Bi2Sb2Se3Te2S (Pm) was studied in PBE+D3(BJ) (remark: doubtful: the gap is so narrow that the bands may be inverted), where its hole mass (harmonic mean over directions) equals 0.150 m_e.